{"formula": "tetragonal FeZr2", "sg": "#140", "case": "(101) surface plane, t_film = 4.2 Å", "xc": "PET-OMat-S (machine-learned potential)", "surface formation energy [J/m2]": 1.5}
{"formula": "brookite O2Ti", "case": "(010) surface plane, t_film = 9.3 Å", "xc": "SevenNet-0 (machine-learned potential)", "surface formation energy [J/m2]": 0.7, "lab value": "O2Ti (brookite, Pbca): mean surface energy 1 J/m² (calorimetry)"}
{"formula": "orthorhombic IrPtSi2", "sg": "#31", "case": "(100) surface plane, t_film = 3.5 Å", "xc": "PET-MAD-S 1.6 (machine-learned potential)", "surface formation energy [J/m2]": 1.5}
{"formula": "tetragonal GeMoSi", "sg": "#107", "case": "(110) surface plane, t_film = 9.3 Å", "xc": "WC", "remark": "doubtful: it includes the strain energy of another functional's geometry", "surface formation energy [J/m2]": 2.1}
{"formula": "tetragonal S2Sn", "sg": "#122", "case": "(110) surface plane, t_film = 7.8 Å", "xc": "MS2", "remark": "doubtful: it includes the strain energy of another functional's geometry", "surface formation energy [J/m2]": 0.6}
{"formula": "HfSiO4", "sg": "I41/amd", "case": "(110) surface, 11.7 Å film", "xc": "DFT (r2SCAN)", "remark": "doubtful: it includes the strain energy of another functional's geometry", "surface formation energy [J/m2]": 1.5}
{"formula": "HgZnSe2", "sg": "P3m1", "case": "(11-20) surface, 8.3 Å film", "xc": "PET-MAD-S 1.6 (machine-learned potential)", "surface formation energy [J/m2]": 0.2}
{"formula": "NbVO5", "sg": "Cm", "case": "(010) surface, 7.4 Å film", "xc": "DFT (r2SCAN)", "surface formation energy [J/m2]": 0.5}
{"formula": "wurtzite CdTe", "sg": "P63mc", "case": "(10-10) surface, 7.9 Å film", "xc": "DFT (PBE)", "remark": "doubtful: it includes the strain energy of another functional's geometry", "surface formation energy [J/m2]": 0.2}
{"formula": "rhombohedral As4GaIn4P", "sg": "#160", "case": "(11-20) surface plane, t_film = 8.4 Å", "xc": "DFT (PBEsol)", "surface formation energy [J/m2]": 0.5}
{"formula": "orthorhombic O2Rb2Sn", "sg": "#19", "case": "(100) surface plane, t_film = 5.9 Å", "xc": "DFT (PBE)", "surface formation energy [J/m2]": 0.1}
{"formula": "WC-type MoP", "case": "(11-20) surface plane, t_film = 6.4 Å", "xc": "DFT (PBE)", "remark": "doubtful: it includes the strain energy of another functional's geometry", "surface formation energy [J/m2]": 2.4}
{"formula": "YIn2GaN4", "sg": "Cm", "case": "(010) surface, 7.1 Å film", "xc": "DFT (r2SCAN)", "surface formation energy [J/m2]": 1.3}
{"formula": "rhombohedral Al4Cd", "sg": "#166", "case": "(10-11) surface plane, t_film = 5.0 Å", "xc": "DFT (PBEsol)", "surface formation energy [J/m2]": 0.8}
{"formula": "cubic CeS", "sg": "#225", "case": "(110) surface plane, t_film = 22.1 Å", "xc": "DFT (r2SCAN)", "surface formation energy [J/m2]": 1.3}
{"formula": "rhombohedral ordered InP0.5As0.5", "sg": "#160", "case": "(11-20) surface plane, t_film = 4.3 Å", "xc": "PBEsol+D3(BJ)", "remark": "doubtful: it includes the strain energy of another functional's geometry", "surface formation energy [J/m2]": 0.7}
{"formula": "Ga3P2Sb", "sg": "P3m1", "case": "(11-20) surface, 6.0 Å film", "xc": "DFT (PBEsol)", "surface formation energy [J/m2]": 0.7}
{"formula": "monoclinic NaO2Sb", "sg": "#15", "case": "(001) surface plane, t_film = 8.7 Å", "xc": "DFT (PBEsol)", "surface formation energy [J/m2]": 0.5}
{"formula": "monoclinic As2BaNi2", "sg": "#12", "case": "(001) surface plane, t_film = 11.9 Å", "xc": "DFT (PBE)", "surface formation energy [J/m2]": 0.6}
{"formula": "WC-type NNb", "case": "(11-20) surface plane, t_film = 7.4 Å", "xc": "revPBE", "remark": "doubtful: it includes the strain energy of another functional's geometry", "surface formation energy [J/m2]": 2.8}
{"formula": "HfO2", "sg": "Pca21", "case": "(010) surface, 5.0 Å film", "xc": "DFT-LDA", "remark": "doubtful: it includes the strain energy of another functional's geometry", "surface formation energy [J/m2]": 2.1}
{"formula": "orthorhombic Al3As3Ga2P2", "sg": "#44", "case": "(100) surface plane, t_film = 8.0 Å", "xc": "r2SCAN+D3(BJ)", "remark": "doubtful: it includes the strain energy of another functional's geometry", "surface formation energy [J/m2]": 1.0}
{"formula": "Na2FeCdAs2", "sg": "P-4m2", "case": "(001) surface, 14.4 Å film", "xc": "SevenNet-0 (machine-learned potential)", "surface formation energy [J/m2]": 0.2}
{"formula": "tetragonal WSi2", "sg": "I4/mmm", "case": "(001) surface, 15.6 Å film", "xc": "PET-MAD-S 1.6 (machine-learned potential)", "surface formation energy [J/m2]": 2.2}